Computed values

Task: estimate the HSE06-D3(BJ)//r2SCAN+rVV10 result for the reaction O-[C3H9Si]* + InCp → O-In* + [C3H9Si]C5H5 (InCp = (cyclopentadienyl)indium) at a full inhibitor layer of (dimethylamino)trimethylsilane (bound by SiMe3(NMe2) + H* → SiC3H9* + C2H7N; 2.8 per nm²), less one molecule per cell, on a-SiO2 slab with 4.1 surface OH per nm² (simulation cell cross-section 1.45 nm²) (remark: not checked against measurements; one patch of a glass that a learned potential made; the slab has a lower form).
Answer: transition-state level, with the zero of energy at the separated reactants 2.08 eV, reaction barrier from the adsorbed state 2.74 eV, reaction energy to the adsorbed products, relative to the separated reactants 0.36 eV and ΔEr for non-interacting reactants going to non-interacting products 1.28 eV